SiI–MoSi₂(110) adsorption system (tetragonal substrate, molybdenum/silicon surface termination) / RPBE//rev-vdW-DF2 (remark: the same calculation in rev-vdW-DF2 missed its lab check) / formation energy w.r.t. SiH₄(g) + HI(g) + H₂(g) -1.19 eV
the gas-phase dissociation ZnMe(NHMe) → Zn(NHMe) + CH3 / ωB97M-V//ωB97X-D3(BJ) (remark: not checked against measurements) / dissociation energy at 0 K 3.28 eV
the aqueous cleavage of the Si-O bond of Si(CH3)3-OSi(OH)3 (a cluster model of a silylated oxide or low-k film) by water, 3 further explicit waters, in pure water, direct path with no adduct / r2SCAN-D4/SMD//B3LYP-D4 (remark: this method missed its lab check) / ΔG of the reactant complex vs. separated reactants (25 °C) 2.6 kJ/mol / transition-state free energy relative to infinitely separated reactants at 25 °C (new Si–O bond forms as old Si–O bond breaks, with 3 H transfers) 146.2 kJ/mol / Gibbs energy ΔG of the post-reactive complex relative to the reactants at infinite separation (25 °C) 17.8 kJ/mol
CH₃F on the Si-terminated (021) facet of TiSi₂ in the C49 structure (axis convention a < c < b) / rev-vdW-DF2 (remark: this method missed its lab check) / binding energy to the surface (negative if bound) -0.19 eV / formation energy w.r.t. CH₄(g) + HF(g) + H₂(g) 0.92 eV
5-coordinated surface site of ScF₃ (100), reaction Sc* + 3 F* + 3 SiBr4(g) → Sc vacancy + ScBr3(g) + 3 SiFBr3(g) at a top Sc atom (originally bonded to 5 F), simulation cell with a 1.62 nm² cross-section parallel to the surface / rev-vdW-DF2//r2SCAN+rVV10 (remark: r2SCAN+rVV10 missed its lab check on which materials etch; the vacancy's form may be peculiar to r2SCAN+rVV10) / net reaction energy per atom removed 4.07 eV
Cu₂O(100) with 5.6×10¹⁴ cm⁻² bridging OH (copper native oxide model), tricarbonyl(trimethylenemethane)ruthenium adsorbed on a full inhibitor layer of aniline (bound by aniline + OH* → C6H6N* + H2O; 4.2 per nm²), cell footprint 1.43 nm² / r2SCAN+rVV10 / shortest distance from the molecule's O to an inhibitor's H 2.63 Å / precursor Ru height above the top non-hydrogen atom of the undisturbed layer 2.7 Å / total Bader charge of the adsorbed molecule -0.02 e
amorphous InGaZnO4, nearest metal to an H on metal at an O vacancy holding one H (charge +1) / HSE06 ΔSCF on r2SCAN geometries (remark: not checked against measurements; a learned potential made the glass; without the cell's charged background, about 0.2 eV higher per unit of positive charge; some sites aren't minima in HSE06; some sites include a lasting rearrangement of the glass) / average In 3d chemical shift at 9 indium sites from the mean indium binding energy in the defect-free film 0.19 eV / min. ΔBE(In 3d) (9 In sites, vs. mean In BE of the defect-free film) -0.11 eV / In 3d core-level binding energy shift relative to the In average in the defect-free film (maximum over 9 sites where the atom is In) 0.74 eV / In 3d core-level binding energy shift relative to the In average in the defect-free film, averaged over the 4 sites bonded to 4 O and 1 H 0.38 eV / In 3d core-level binding energy shift relative to the In average in the defect-free film, averaged over the 4 sites bonded to 5 O and 1 H 0.02 eV / average Zn 2p chemical shift at 17 zinc sites from the mean zinc binding energy in the defect-free film 0.36 eV
polar dissociation of an isolated RuF(CO)₂ molecule to Ru(CO)₂⁺ and F⁻ by electron impact / CCSD(T)//ωB97X-D3(BJ) (remark: not checked against measurements) / thermochemical threshold Eth(0 K) 9.00 eV
sinoite (Si₂ON₂), point defect Se_N / DFT (r2SCAN) / selenium Bader net charge at a total defect charge of +1 -1.40 e / selenium Bader net charge at a total defect charge of -1 -1.24 e / selenium Bader net charge at a total defect charge of -3 -1.18 e
gaseous GeH2(OMe)2, name: dimethoxygermane / ωB97X-D3(BJ) / stockholder (Hirshfeld) charge on Ge 0.48 e / Hirshfeld charge q per single-atom H ligand on the central Ge -0.05 e / Hirshfeld charge summed over the atoms of a single methoxo ligand -0.19 e
short-circuited TiN(111)/Hf₀.₅Zr₀.₅O₂(001)/TiN(111) capacitor with a polar Pca2_1 film and Ti-terminated electrodes, 8 cation layers thick, ordered alloy, rock-salt TiN strained to match the film, abrupt interfaces, single domain, polarization referenced to cubic fluorite, 1/6 extra O per outermost cation at the top interface, polarization pointing away from that interface / r2SCAN+rVV10 (remark: not checked against measurements; the film became distorted at an interface) / normal component of the electric field within the film (negative if directed against the polarisation) -1.6 MV/cm
Al₃Ti (I4/mmm), vacancy-mediated Zn diffusion, occupying the Al lattice site, associated with a missing Al atom / RPBE on r2SCAN geometries (remark: not checked against measurements; an upper bound; activation energies built on it missed their lab check) / Em in the (001) plane 0.92 eV / upper bound on the barrier to 3D long-range migration, Em 1.29 eV / highest transition-state energy among the impurity hops, referenced to the ground-state impurity–vacancy complex 0.89 eV
ferroelectric orthorhombic ZrO₂, point defect Pdᵢ / hybrid DFT (HSE06) / shortest Pd–O separation, defect charge +4 1.94 Å / shortest Pd–O separation, defect charge +2 1.95 Å / shortest Pd–O separation, defect charge +1 2.04 Å / shortest Pd–O separation, defect charge 0 2.15 Å
Os (P6₃/mmc), free-standing (0001) slab, 1.73 nm thick,, conduction along [1-100] at 300 K, 8 atomic planes thick / RPBE on rescaled r2SCAN geometries (remark: not checked against measurements) / width-normalized ballistic conductance at ΔEF = -0.2 eV 27.5 G₀/nm / width-normalized ballistic conductance at ΔEF = -0.1 eV 28.7 G₀/nm / width-normalized ballistic conductance at ΔEF = +0.1 eV 29.6 G₀/nm / width-normalized ballistic conductance at ΔEF = +0.2 eV 29.9 G₀/nm
silver cluster (n = 6) on a bare monoclinic-phase HfO₂(-111) substrate, most stable structure located, not reacted with the substrate / HSE06+D3(BJ)//r2SCAN+rVV10 (remark: the same calculation in r2SCAN+rVV10 missed its lab check; the flat form isn't level) / island binding energy per atom with respect to well-separated adatoms (> 0 if bound) 1.10 eV / average binding energy per atom of the supported cluster, free-atom reference (positive = bound) 1.91 eV / ΔE of fission into supported clusters of size 4 and 2 0.89 eV
rutile-type TiO₂, (100) film at -2% biaxial strain, space group Pnnm, the ideal rutile cell's axes / DFT (PBEsol) (remark: the same calculation in PBEsol on the r2SCAN+rVV10 structure missed its lab check) / ε∞ along a 7.37 / optical dielectric constant along the b axis 7.07 / ε∞ (E ∥ c) 8.79
Si(111), with one H on each top Si atom, etch step (*Si)3SiCl + Cl2(g) → (*Si)2SiCl2 + *SiCl (Cl2 breaking the Si-Si back bond), 1.15 nm² cell / HSE06-D3(BJ)//r2SCAN+rVV10 with a ωB97M-V cluster correction (remark: r2SCAN+rVV10 missed its lab check on barriers; a ligand bridges two atoms, which the equation doesn't show; a lower path may exist; other bonds change too) / activation energy of the reverse reaction 1.67 eV
La-substituted wurtzite AlN (8.33% cation-site substitution), (0001) epitaxial film, +3% biaxial strain, alloy modeled by one Al₄₄La₄N₄₈ SQS, polarization reversal of 48 formula units along the lowest path found without constraints / DFT (r2SCAN) (remark: not checked against measurements) / switching barrier Eb 51.5 meV per formula unit
solid CoCl₂ (R-3m), etch reaction CoCl2(s) + HI(g) → CoClI(g) + HCl(g) / ωB97M-V//r2SCAN+rVV10 (remark: only r2SCAN+rVV10 has a lab check's verdict) / net reaction energy per atom removed 2.22 eV
atomic molybdenum on the Mo(321) surface precovered with fluorine at 5.4 atoms/nm², 1.11 nm² of surface per periodic cell / rev-vdW-DF2 / net adsorbate charge (Bader partitioning of the electron density) 0.34 e / ΔΦ (after minus before adsorption) -0.18 eV / highest harmonic vibrational frequency of the adsorbate 234 cm^-1
NbAl3 (I4/mmm), (101) surface, outer planes as cut: Al/Al/Al/Nb at depths of 0.0/0.9/1.8/2.6 Å, axes: 3.8 × 3.8 × 8.6 Å / rev-vdW-DF2 (remark: not checked against measurements) / γ_surf (at mid-range chemical potentials) 1.9 J m-2 / γ_surf (Al-poor limit) 2.3 J m-2 / γ_surf (Al-rich limit) 1.6 J m-2
Al (Fm-3m), free-standing (111) slab, 0.46 nm thick,, 2 ML thick / DFT (r2SCAN) (remark: this method missed its lab check on elements' work functions) / work function Φ 4.22 eV
O vacancy holding one H in amorphous In-Zn oxide (In:Zn = 1:1), q = +1, d(H–Zn) = 1.76 Å, d(H–In) = 1.97 Å, d_min(H···O) = 2.72 Å / DFT (r2SCAN) (remark: a learned potential made the glass; this method's wavenumbers just missed their lab check) / highest hydrogen mode frequency, harmonic 1261 cm^-1 / net charge on H by Bader partitioning -0.44 e
Ge(100)-(2×1), with one H on each dimer atom, reaction Ge-H* + MoO2Cl2 → Ge-Cl* + MoHO2Cl (ligand's swap with surface hydrogen), 1.28 nm² cell / HSE06-D3(BJ)//r2SCAN+rVV10 with a CCSD(T) cluster correction (remark: not checked against measurements) / surface reaction barrier from the adsorbed reactant, E_act 0.96 eV / reverse reaction barrier relative to the adsorbed product state 0.40 eV